DFT results

crystal & system & method & remark & result \\
\hline
gaseous C6H5I & name: iodobenzene & ωB97M-V//ωB97X-D3(BJ) & - & C 2p contribution to the orbital occupied by the extra electron at the optimized anion geometry 41 %; I 5p contribution to the orbital occupied by the extra electron at the optimized anion geometry 40 %; C 2s contribution to the orbital occupied by the extra electron at the optimized anion geometry 12 %; root-mean-square (RMS) radius of the orbital occupied by the extra electron in the geometry-optimized anion 2.1 Å \\
gaseous CH2SiMe3 & name: trimethylsilylmethyl radical & ωB97M-V//ωB97X-D3(BJ) & - & C 2p contribution to the orbital occupied by the extra electron at the optimized anion geometry 88 %; Si 3p contribution to the orbital occupied by the extra electron at the optimized anion geometry 5 %; root-mean-square (RMS) radius of the orbital occupied by the extra electron in the geometry-optimized anion 1.7 Å \\
gaseous Ir(allyl)(CO) & name: (allyl)(carbonyl)iridium & ωB97M-V//ωB97X-D3(BJ) & - & C 2p contribution to the orbital occupied by the extra electron at the optimized anion geometry 38 %; Ir 6s contribution to the orbital occupied by the extra electron at the optimized anion geometry 24 %; Ir 5d contribution to the orbital occupied by the extra electron at the optimized anion geometry 22 %; O 2p contribution to the orbital occupied by the extra electron at the optimized anion geometry 5 %; portion of the geometry-optimised anion's extra-electron orbital falling outside the shells occupied in the free atoms 11 %; root-mean-square (RMS) radius of the orbital occupied by the extra electron in the geometry-optimized anion 2.1 Å \\
gaseous C2F3 & name: trifluorovinyl radical & ωB97M-V//ωB97X-D3(BJ) & - & C 2p contribution to the orbital occupied by the extra electron at the optimized anion geometry 55 %; C 2s contribution to the orbital occupied by the extra electron at the optimized anion geometry 26 %; F 2p contribution to the orbital occupied by the extra electron at the optimized anion geometry 14 %; portion of the geometry-optimised anion's extra-electron orbital falling outside the shells occupied in the free atoms 5 %; root-mean-square (RMS) radius of the orbital occupied by the extra electron in the geometry-optimized anion 1.3 Å \\
gaseous Cu(nacnac)(CO) & name: carbonyl(N,N'-dimethyl-2,4-pentanediiminato)copper & ωB97M-V//ωB97X-D3(BJ) & more diffuse functions might bind the anion more; the ion is at best metastable & C 2p contribution to the orbital occupied by the extra electron at the optimized anion geometry 62 %; O 2p contribution to the orbital occupied by the extra electron at the optimized anion geometry 20 %; Cu 3d contribution to the orbital occupied by the extra electron at the optimized anion geometry 4 %; portion of the geometry-optimised anion's extra-electron orbital falling outside the shells occupied in the free atoms 15 %; root-mean-square (RMS) radius of the orbital occupied by the extra electron in the geometry-optimized anion 2.1 Å \\
gaseous CH2Br & name: bromomethyl radical & ωB97M-V//ωB97X-D3(BJ) & - & C 2p contribution to the orbital occupied by the extra electron at the optimized anion geometry 68 %; C 2s contribution to the orbital occupied by the extra electron at the optimized anion geometry 14 %; Br 4p contribution to the orbital occupied by the extra electron at the optimized anion geometry 14 %; root-mean-square (RMS) radius of the orbital occupied by the extra electron in the geometry-optimized anion 1.6 Å \\
gaseous InCl3(CO) & name: carbonyltrichloroindium & ωB97M-V//ωB97X-D3(BJ) & the ion is at best metastable & C 2p contribution to the orbital occupied by the extra electron at the optimized anion geometry 42 %; O 2p contribution to the orbital occupied by the extra electron at the optimized anion geometry 21 %; Cl 3p contribution to the orbital occupied by the extra electron at the optimized anion geometry 15 %; In 5s contribution to the orbital occupied by the extra electron at the optimized anion geometry 12 %; portion of the geometry-optimised anion's extra-electron orbital falling outside the shells occupied in the free atoms 6 %; root-mean-square (RMS) radius of the orbital occupied by the extra electron in the geometry-optimized anion 2.0 Å \\
gaseous CF3CH2 & name: 2,2,2-trifluoroethyl radical & ωB97M-V//ωB97X-D3(BJ) & - & C 2p contribution to the orbital occupied by the extra electron at the optimized anion geometry 85 %; F 2p contribution to the orbital occupied by the extra electron at the optimized anion geometry 8 %; C 2s contribution to the orbital occupied by the extra electron at the optimized anion geometry 5 %; root-mean-square (RMS) radius of the orbital occupied by the extra electron in the geometry-optimized anion 1.4 Å \\
gaseous B(vinyl) & name: vinylboron & ωB97M-V//ωB97X-D3(BJ) & - & C 2p contribution to the orbital occupied by the extra electron at the optimized anion geometry 57 %; B 2p contribution to the orbital occupied by the extra electron at the optimized anion geometry 40 %; root-mean-square (RMS) radius of the orbital occupied by the extra electron in the geometry-optimized anion 2.0 Å \\
gaseous RhH(CO)3 & name: tricarbonylhydridorhodium & ωB97M-V//ωB97X-D3(BJ) & - & C 2p contribution to the orbital occupied by the extra electron at the optimized anion geometry 33 %; Rh 4d contribution to the orbital occupied by the extra electron at the optimized anion geometry 22 %; H 1s contribution to the orbital occupied by the extra electron at the optimized anion geometry 20 %; O 2p contribution to the orbital occupied by the extra electron at the optimized anion geometry 13 %; Rh 5s contribution to the orbital occupied by the extra electron at the optimized anion geometry 4 %; portion of the geometry-optimised anion's extra-electron orbital falling outside the shells occupied in the free atoms 6 % \\
gaseous InCl3(py) & name: trichloro(pyridine)indium & ωB97M-V//ωB97X-D3(BJ) & - & C 2p contribution to the orbital occupied by the extra electron at the optimized anion geometry 73 %; N 2p contribution to the orbital occupied by the extra electron at the optimized anion geometry 23 %; root-mean-square (RMS) radius of the orbital occupied by the extra electron in the geometry-optimized anion 2.0 Å \\
gaseous RhMe(CO)4 & name: tetracarbonyl(methyl)rhodium & ωB97M-V//ωB97X-D3(BJ) & the ion is at best metastable & C 2p contribution to the orbital occupied by the extra electron at the optimized anion geometry 51 %; O 2p contribution to the orbital occupied by the extra electron at the optimized anion geometry 20 %; Rh 4d contribution to the orbital occupied by the extra electron at the optimized anion geometry 16 %; C 2s contribution to the orbital occupied by the extra electron at the optimized anion geometry 9 %; portion of the geometry-optimised anion's extra-electron orbital falling outside the shells occupied in the free atoms 4 %; root-mean-square (RMS) radius of the orbital occupied by the extra electron in the geometry-optimized anion 2.2 Å \\
gaseous InH3(C2H4) & name: (ethylene)trihydridoindium & ωB97M-V//ωB97X-D3(BJ) & - & C 2p contribution to the orbital occupied by the extra electron at the optimized anion geometry 78 %; In 5p contribution to the orbital occupied by the extra electron at the optimized anion geometry 8 %; H 1s contribution to the orbital occupied by the extra electron at the optimized anion geometry 7 %; root-mean-square (RMS) radius of the orbital occupied by the extra electron in the geometry-optimized anion 2.0 Å \\
gaseous W(CO)4(PH3) & name: tetracarbonyl(phosphine)tungsten & ωB97M-V//ωB97X-D3(BJ) & - & C 2p contribution to the orbital occupied by the extra electron at the optimized anion geometry 39 %; W 5d contribution to the orbital occupied by the extra electron at the optimized anion geometry 22 %; O 2p contribution to the orbital occupied by the extra electron at the optimized anion geometry 16 %; W 6s contribution to the orbital occupied by the extra electron at the optimized anion geometry 4 %; portion of the geometry-optimised anion's extra-electron orbital falling outside the shells occupied in the free atoms 8 %; root-mean-square (RMS) radius of the orbital occupied by the extra electron in the geometry-optimized anion 2.2 Å \\
gaseous W(C6H6)(CO)2 & name: (benzene)dicarbonyltungsten & ωB97M-V//ωB97X-D3(BJ) & - & C 2p contribution to the orbital occupied by the extra electron at the optimized anion geometry 41 %; W 5d contribution to the orbital occupied by the extra electron at the optimized anion geometry 35 %; O 2p contribution to the orbital occupied by the extra electron at the optimized anion geometry 19 %; portion of the geometry-optimised anion's extra-electron orbital falling outside the shells occupied in the free atoms 4 %; root-mean-square (RMS) radius of the orbital occupied by the extra electron in the geometry-optimized anion 2.0 Å \\
gaseous W(C2Me2)(CO)4 & name: (2-butyne)tetracarbonyltungsten & ωB97M-V//ωB97X-D3(BJ) & - & C 2p contribution to the orbital occupied by the extra electron at the optimized anion geometry 41 %; W 5d contribution to the orbital occupied by the extra electron at the optimized anion geometry 29 %; O 2p contribution to the orbital occupied by the extra electron at the optimized anion geometry 18 %; C 2s contribution to the orbital occupied by the extra electron at the optimized anion geometry 5 %; portion of the geometry-optimised anion's extra-electron orbital falling outside the shells occupied in the free atoms 5 %; root-mean-square (RMS) radius of the orbital occupied by the extra electron in the geometry-optimized anion 2.3 Å \\
gaseous Ir(Me-amd)(CO)2 & name: dicarbonyl(N,N'-dimethylacetamidinato)iridium & ωB97M-V//ωB97X-D3(BJ) & - & C 2p contribution to the orbital occupied by the extra electron at the optimized anion geometry 38 %; Ir 5d contribution to the orbital occupied by the extra electron at the optimized anion geometry 21 %; O 2p contribution to the orbital occupied by the extra electron at the optimized anion geometry 14 %; C 2s contribution to the orbital occupied by the extra electron at the optimized anion geometry 7 %; portion of the geometry-optimised anion's extra-electron orbital falling outside the shells occupied in the free atoms 13 %; root-mean-square (RMS) radius of the orbital occupied by the extra electron in the geometry-optimized anion 2.3 Å \\
gaseous hfac & name: the neutral radical of the hexafluoroacetylacetonato ligand & ωB97M-V//ωB97X-D3(BJ) & - & C 2p contribution to the orbital occupied by the extra electron at the optimized anion geometry 55 %; O 2p contribution to the orbital occupied by the extra electron at the optimized anion geometry 42 %; root-mean-square (RMS) radius of the orbital occupied by the extra electron in the geometry-optimized anion 1.7 Å \\
gaseous GaH3(CO) & name: carbonyltrihydridogallium & ωB97M-V//ωB97X-D3(BJ) & - & C 2p contribution to the orbital occupied by the extra electron at the optimized anion geometry 53 %; O 2p contribution to the orbital occupied by the extra electron at the optimized anion geometry 24 %; H 1s contribution to the orbital occupied by the extra electron at the optimized anion geometry 7 %; portion of the geometry-optimised anion's extra-electron orbital falling outside the shells occupied in the free atoms 9 %; root-mean-square (RMS) radius of the orbital occupied by the extra electron in the geometry-optimized anion 1.8 Å \\
gaseous RhCp(CO)(CNMe) & name: carbonyl(cyclopentadienyl)(methyl isocyanide)rhodium & ωB97M-V//ωB97X-D3(BJ) & - & C 2p contribution to the orbital occupied by the extra electron at the optimized anion geometry 53 %; Rh 4d contribution to the orbital occupied by the extra electron at the optimized anion geometry 25 %; C 2s contribution to the orbital occupied by the extra electron at the optimized anion geometry 8 %; N 2p contribution to the orbital occupied by the extra electron at the optimized anion geometry 7 %; root-mean-square (RMS) radius of the orbital occupied by the extra electron in the geometry-optimized anion 2.2 Å \\
gaseous ZnCl2(py) & name: dichloro(pyridine)zinc & ωB97M-V//ωB97X-D3(BJ) & - & C 2p contribution to the orbital occupied by the extra electron at the optimized anion geometry 71 %; N 2p contribution to the orbital occupied by the extra electron at the optimized anion geometry 24 %; portion of the geometry-optimised anion's extra-electron orbital falling outside the shells occupied in the free atoms 5 %; root-mean-square (RMS) radius of the orbital occupied by the extra electron in the geometry-optimized anion 2.0 Å \\
gaseous c-C4H2F4 & name: 3,3,4,4-tetrafluorocyclobutene & ωB97M-V//ωB97X-D3(BJ) & - & C 2p contribution to the orbital occupied by the extra electron at the optimized anion geometry 88 %; root-mean-square (RMS) radius of the orbital occupied by the extra electron in the geometry-optimized anion 1.7 Å \\
gaseous C2H3 & name: vinyl radical & ωB97M-V//ωB97X-D3(BJ) & - & C 2p contribution to the orbital occupied by the extra electron at the optimized anion geometry 69 %; C 2s contribution to the orbital occupied by the extra electron at the optimized anion geometry 16 %; H 1s contribution to the orbital occupied by the extra electron at the optimized anion geometry 11 %; root-mean-square (RMS) radius of the orbital occupied by the extra electron in the geometry-optimized anion 1.5 Å \\
gaseous Cr(acac)2 & name: bis(acetylacetonato)chromium & ωB97M-V//ωB97X-D3(BJ) & spin-contaminated & C 2p contribution to the orbital occupied by the extra electron at the optimized anion geometry 62 %; O 2p contribution to the orbital occupied by the extra electron at the optimized anion geometry 17 %; H 1s contribution to the orbital occupied by the extra electron at the optimized anion geometry 9 %; Cr 3d contribution to the orbital occupied by the extra electron at the optimized anion geometry 7 %; portion of the geometry-optimised anion's extra-electron orbital falling outside the shells occupied in the free atoms 5 %; root-mean-square (RMS) radius of the orbital occupied by the extra electron in the geometry-optimized anion 2.2 Å \\